Computed values

Within HSE06, the (100) monoclinic Pt2Pd2Ni5 surface in C2/m, #12 (10.4 Å thin film) is found to have a calculated E_g of 0.0 eV.